Simulation summary

Within PBE+D3(BJ), ordered NbS₁.₂₅Te₀.₇₅ (Cm) is found to have a mean Nb–neighbor distance (3 nearest neighbors) of 2.449 Å.
Bi substituting for Cd in CdK₂SiSe₄ (I4̄) (1/4 substitution) was studied in PBE+D3(BJ), where its net spin magnetic moment per cell equals 1 Bohr magnetons and its maximum local spin moment equals 0.860 Bohr magnetons.
Within RPBE, the (001) surface plane of marcasite FeTe₂ (Pnnm) (11.5-Å-thick slab) (remark: doubtful) is found to have a density of electronic states g(E) within roughly 0.2 eV on either side of the Fermi level of 0.589 states/eV per atom.
Within GGA-PBE, a neutral Zr vacancy in ZrTiN2 (P4/mmm) (32-atom cell, from the pure elements) (remark: doubtful: it includes the strain energy of another functional's geometry) is found to have an energy of formation of 3.4 eV.
The (110) surface plane of LiNaSe (F4̄3m) (13.8-Å-thick slab) was studied in GGA-PBE (remark: doubtful: the cells may differ in a second way, such as a distortion that only some of them made, so their differences needn't come from the stated change), where its calculated minimum direct energy gap equals 2.307 eV.
A neutral N vacancy in a sheet of AlN (32-atom cell) was studied in GGA-PBE, where its calculated occupied-unoccupied gap equals 0.000 eV.
Within GGA-PBEsol, the (010) surface plane of TiGeSi (Fdd2) (8.6-Å-thick slab) is found to have an average nearest-neighbour interatomic distance of 2.539 Å, a separation of the film's two opposite outermost atomic planes of 6.693 Å and a minimum nearest-neighbour distance of 2.514 Å.
Within DFT-LDA, a sheet of O1-CoO2 (P-3m1) (4 layers) is found to have an electron work function of 7.9 eV.